DFT results

[r2SCAN+rVV10] Ga(HF₂)F₂ in P2₁/c: calculated VBM–CBM gap = 6.86 eV
[r2SCAN+rVV10] Sc₃RhO₆ in Ia-3: calculated VBM–CBM gap = 1.60 eV
[r²SCAN] Ni2Pd3B in P4332: calculated VBM–CBM gap = 0.00 eV
[r²SCAN] Ga₂Ti₇O₆ in C2/m: calculated VBM–CBM gap = 0.00 eV
[r²SCAN] Fe₂Sn₁₃ in P-1: calculated VBM–CBM gap = 0.00 eV
[DD-r2SCANH with spin-orbit coupling] calcium zirconium borate in R-3: calculated VBM–CBM gap = 8.01 eV
[r²SCAN] Fe₃H in I4/mmm: calculated VBM–CBM gap = 0.00 eV
[r²SCAN] Cr₅Ge in Cmmm: calculated VBM–CBM gap = 0.00 eV